[r²SCAN on r²SCAN+rVV10 geometries] a free-standing (001) film of 6 cation layers cut from monoclinic (P21/c) Hf0.5Zr0.5O2, Hf and Zr in alternate planes, 2×1 cell, bare, doped with 1 Ge for Hf per 53 Å² cell, dopants in the outermost cation layer at the face with the lower vacuum level before doping (remark: not checked against measurements; includes a lasting rearrangement of the host): solution energy (taking up rutile GeO2 and giving off monoclinic HfO2) = -0.447 eV per Ge, change on doping in the vacuum-level step (face with the higher vacuum level before doping minus face with the lower vacuum level before doping) = -0.68 eV